Calculated properties

wurtsalt ZrZnN$_2$ | HSE06 with spin-orbit coupling where it matters, at 300 K | density-of-states mass of the electrons in HSE06: 8.97 mₑ
Al$_4$ZnP$_4$S (P3m1, trigonal) | HSE06 with spin-orbit coupling where it matters, at 300 K | density-of-states mass of the electrons in HSE06: 1.58 mₑ